Computed values

crystal & space group & theory & result \\
\hline
palladium niobium sulfide (PdNb₃S₆) & No. 148 & r2SCAN & plasma frequency ωp 3.31 eV; Fermi-surface rms average of vF 3.26 ×10⁵ m/s; product of resistivity and mean free path 15.2 ×10⁻¹⁶ Ω m²; minimum plasma energy ħω_p 2.24 eV; ωp,max 3.73 eV; ρλ product along the best axis 12.2 ×10⁻¹⁶ Ω m² \\
KSeH & No. 160 & HSE06 & calculated smallest direct band-gap energy Eg,dir 3.79 eV; calculated energy gap including spin-orbit interaction 3.65 eV; calculated direct band gap with SOC 3.65 eV \\
La₂I₃Cl₃ & No. 174 & HSE06 & calculated band gap Eg 3.85 eV \\
intermetallic YAuIn & No. 194 & r2SCAN & absorptive part of the interband relative permittivity at 0.5 eV 39; absorptive part of the interband relative permittivity at 0.75 eV 18; absorptive part of the interband relative permittivity at 1 eV 18; absorptive part of the interband relative permittivity at 1.25 eV 24; absorptive part of the interband relative permittivity at 1.5 eV 22; absorptive part of the interband relative permittivity at 2 eV 20 \\
intermetallic YPd₄In₆ & No. 121 & r2SCAN & absorption cross section per unit volume of a small sphere in water from 400 to 700 nm 14 μm²/μm³; absorption cross section per unit volume of a small sphere in water from 700 to 1350 nm 5.0 μm²/μm³ \\
iron ruthenium zinc carbide (Fe₂RuZnC) & No. 123 & r2SCAN & stiffness coefficient c11 351 GPa; stiffness coefficient c12 92.6 GPa; stiffness coefficient c13 95.9 GPa; stiffness coefficient c33 473 GPa; stiffness coefficient c44 69.1 GPa; stiffness coefficient c66 76.6 GPa \\
Ti6Co5Pd & Immm & r2SCAN & V/N 13.8 Å3/atom \\
scandium tungsten ruthenium carbide (Sc₂WRuC₃) & No. 8 & r2SCAN & R(450 nm) 40 %; R(550 nm) 47 %; R(633 nm) 51 %; R(650 nm) 51 % \\
YPdAs2 & I4/mmm & r2SCAN & absorptive part of the interband relative permittivity at 0.5 eV 109; absorptive part of the interband relative permittivity at 0.75 eV 53; absorptive part of the interband relative permittivity at 1 eV 36; absorptive part of the interband relative permittivity at 1.25 eV 26; absorptive part of the interband relative permittivity at 1.5 eV 12; absorptive part of the interband relative permittivity at 2 eV 11 \\
intermetallic Ti₃V₃Pd₂ & No. 25 & r2SCAN & V/N 14.9 Å3/atom \\
CsTmSnCl6 & P312 & r2SCAN+rVV10 shifted to the HSE06 gap & n(E ⊥ c) at 589 nm 1.81; c-axis refractive index at 589 nm 1.76 \\
Na2NpPuCl8 & P2/m & r2SCAN+U & average Bader volume of Na 9.6 Å3; average Bader volume of Np 21.4 Å3; average Bader volume of Pu 20.8 Å3; average Bader volume of Cl 35.8 Å3 \\
copper magnesium oxide (Cu₂MgO₄) & No. 156 & r2SCAN & average net Bader charge per Cu atom 1.42 e; average net Bader charge per Mg atom 1.75 e; average net Bader charge per O atom -1.15 e \\
mercury zinc chloride (HgZnCl₂) & No. 140 & HSE06 & calculated smallest direct band-gap energy Eg,dir 1.10 eV; calculated energy gap including spin-orbit interaction 0.85 eV; calculated direct band gap with SOC 1.05 eV \\
lanthanum bismuth sulfide (La₃BiS₆) & No. 148 & r2SCAN+rVV10 & V/N 29.4 Å3/atom \\
intermetallic ScHf₃Cu₂ & No. 99 & r2SCAN & μ_Sc 0.06 μB \\
MgTi4Pt5 & P4/mmm & r2SCAN & 3d-projected electron count per Ti site in the occupied bands 2.8; occupied Ti 3d band center relative to the Fermi level -2.22 eV; 5d-projected electron count per Pt site in the occupied bands 9.0; occupied Pt 5d band center relative to the Fermi level -4.09 eV \\
thallium scandium neptunium sulfide (Tl₂Sc₂NpS₆) & No. 12 & r2SCAN+rVV10 & splitting between the top valence band and the next same-spin band 0.01 eV \\
cesium titanium iodide (Cs₂TiI₅) & No. 107 & HSE06 & calculated smallest direct band-gap energy Eg,dir 2.66 eV; calculated energy gap including spin-orbit interaction 2.56 eV \\
Y₂Tl₂Te₃S & No. 156 & r2SCAN+rVV10 & electron effective mass in the ab plane 0.44 mₑ; electron effective mass along c 6.5 mₑ \\
SbO₅P & No. 19 & r2SCAN & 5s-projected electron count per Sb site in the occupied bands 0.7; centroid of the occupied Sb 5s PDOS (E_VBM = 0) -9.22 eV; 5p-projected electron count per Sb site in the occupied bands 1.1; centroid of the occupied Sb 5p PDOS (E_VBM = 0) -5.90 eV; 3p-projected electron count per P site in the occupied bands 1.1; centroid of the occupied P 3p PDOS (E_VBM = 0) -5.49 eV \\
titanium vanadium silicide (Ti₂V₃Si₄) & No. 14 & r2SCAN & Ti 3d PDOS at EF (states/eV/Ti atom) 0.58; V 3d PDOS at EF (states/eV/V atom) 0.81; Si 3p PDOS at EF (states/eV/Si atom) 0.059 \\
intermetallic La₂MgSn₉ & No. 123 & r2SCAN & formation energy -0.33 eV/atom \\
lanthanum actinium sulfide (LaAcS₄) & No. 8 & r2SCAN+rVV10 & mh* (∥ b) 0.59 mₑ; effective mass of holes at an angle of 16° to [101] 0.69 mₑ; effective mass of holes at an angle of 19° to [101̄] 1.4 mₑ \\
RhRuF6 & P312 & r2SCAN shifted to the HSE06 gap & calculated blueshift of the absorption onset from the bandgap 0.04 eV; optical absorption edge at 10 μm⁻¹ (direct transitions only) 2.62 eV; direct optical absorption coefficient α at λ = 589 nm 0.00 per μm; theoretical maximum power conversion efficiency of a 0.5 μm thick solar cell from direct absorption 11.4 % \\
intermetallic CuInSn₄ & No. 15 & r2SCAN & product of resistivity and electron mean free path along the least favourable axis 16.5 ×10⁻¹⁶ Ω m² \\
C₄H₆F₄Li₂N₂O₁₁S₄ & No. 2 & r2SCAN+rVV10 & electron effective mass for density of states calculations 17 mₑ; conduction-band effective DOS at 300 K 1.7e+21 cm⁻³; energy offset of the second conduction band from the first 0.00 eV; density of states effective mass of holes 24 mₑ; Nv at 300 K 2.9e+21 cm⁻³; E(VB) − E(VB−1) 0.00 eV \\
YNiZn2 & Cmcm & r2SCAN & average Bader volume of Y 15.9 Å3; average Bader volume of Ni 17.5 Å3; average Bader volume of Zn 18.2 Å3 \\
V₂AgNaO₄F₄ & No. 13 & r2SCAN & Pugh's ratio B/G 2.57; longitudinal elastic wave velocity (vl) 4.70 km s⁻¹; shear sound velocity 2.38 km s⁻¹; Debye sound velocity vD 2.67 km s⁻¹; Debye characteristic temperature 344 K; minimum lattice thermal conductivity κ_min 0.99 W/(m·K) \\
CuCN₂ (copper carbodiimide) & No. 63 & r2SCAN & N-site Vzz -2.60 ×10²¹ V/m²; ηQ(N) 0.05; size of the N NMR quadrupolar coupling CQ 1.28 MHz; max. NQR freq. (N) 0.980 MHz \\
Pb₂Rb₃I₂Br₅ & No. 139 & r2SCAN shifted to the HSE06 gap + SOC & n(E ⊥ c) at 589 nm 2.25; c-axis refractive index at 589 nm 2.30 \\
calcium iridium zinc germanide (Ca₂IrZn₃Ge₄) & No. 115 & r2SCAN & dip position in the reflection spectrum 530 nm; reflectance at the local minimum of the reflection spectrum 48 % \\